gaseous [V(OEt)4]2 was studied in ωB97M-V//PBE0-D3(BJ) (remark: a ground state's spin is unsure), where its energy of the broken-symmetry singlet relative to the triplet equals 0.3 kJ/mol.
Within ωB97M(2)//PBE0-D3(BJ), gaseous [Mo(OEt)5]2 (remark: a ground state's spin is unsure) is found to have an energy of the broken-symmetry singlet relative to the triplet of -0.3 kJ/mol.
gaseous MoCl4(thf)2 (thf: tetrahydrofuran) was studied in r²SCAN-D4//PBE0-D3(BJ), where its energy of the broken-symmetry singlet relative to the triplet equals 30.6 kJ/mol.